Calculated properties

crystal & symmetry & case & functional & V/N [Å3/atom] \\
\hline
rhombohedral CoPdMnNi & R-3m, #166 & 2 + 2 superlattice & SevenNet-l3i5 (machine-learned potential) & 11.9 \\